First-principles data

With MACE-MPA-0 (machine-learned potential), we obtain for Cd6STe5 (C2/m) a G_VRH of 11.69 GPa, an E_Hill of 30.23 GPa, a Poisson's ratio (Voigt–Reuss–Hill average) of 0.293, a polycrystalline P-wave velocity of 2.482 km s⁻¹, a polycrystalline shear wave velocity of 1.343 km s⁻¹ and a Debye characteristic temperature from elastic data of 145.7 K.